crystal & symmetry & case & theory & remark & substitution energy [eV] \\
\hline
fcc gold & - & point defect Ag(Au), substituted fraction x = 1/27 & r2SCAN+D4 & doubtful: it includes the strain energy of another functional's geometry & -0.25 \\
calcite-type scandium orthoborate & #167 & Zn replacing B, 1 out of 8 & MACE-MPA-0 (machine-learned potential) & - & 4.75 \\
Li4RhH4 & I4/m, no. 87 & point defect F(H), substituted fraction x = 1/16 & PBEsol & - & -3.66 \\
SrAl4 & I4/mmm, no. 139 & point defect Ba(Sr), substituted fraction x = 1/5 & PET-OMat-S (machine-learned potential) & - & 0.01 \\
WS2 (tungsten disulfide) & P63/mmc, no. 194 & point defect P(S), substituted fraction x = 1/16 & LDA & doubtful: it includes the strain energy of another functional's geometry & 1.87 \\
PtBiTe & P213, no. 198 & point defect Br(Te), substituted fraction x = 1/8 & SevenNet-l3i5 (machine-learned potential) & - & 0.52 \\
MgZnO2 & P3m1, no. 156 & point defect In(Mg), -1.5% biaxial strain in the (0001) plane, 1/9 doping & PBE & doubtful: it includes the strain energy of another functional's geometry & 3.69 \\
SnGeSeTe & R3m & I substituting for Te, 1 in 7 & PBEsol & - & 0.29 \\
Ga4Te3S & P3m1, no. 156 & point defect Bi(S), substituted fraction x = 1/4 & WC & doubtful: it includes the strain energy of another functional's geometry & 1.28 \\
Ga5Al3N8 & P3m1 & Hg substituting for Ga (site 2 of 5), 1 in 15 & PBE & doubtful & 5.08 \\
Al2PAs & R3m, no. 160 & point defect S(P), substituted fraction x = 1/7 & PBEsol & - & 0.25 \\
WVS2Te2 & P3m1, no. 156 & point defect I(Te) (next to 3 V), substituted fraction x = 1/8 & LDA & doubtful: it includes the strain energy of another functional's geometry & -0.52 \\
Ga2SeS & R3m, no. 160 & point defect As(S) (site 1 of 2), substituted fraction x = 1/8 & LDA & doubtful: it includes the strain energy of another functional's geometry & 1.79 \\
KZn2BO3Cl2 & R32, no. 155 & point defect S(Cl), substituted fraction x = 1/8 & PBEsol & - & 3.14 \\
Mg2Cd2SeTe3 & Amm2, no. 38 & point defect Bi(Se), substituted fraction x = 1/4 & PBE & - & 2.51 \\
Cd3SSeTe & P3m1, no. 156 & point defect I(Te), substituted fraction x = 1/4 & LDA & doubtful: it includes the strain energy of another functional's geometry & 0.00 \\